With r2SCAN+rVV10, we obtain for the Na interstitial (Na<sub>i</sub>) in trigonal tellurium (space group P3<sub>1</sub>21, trigonal) a r<sub>min</sub>(Na–Te), charge state q = +1 of 2.94 Å.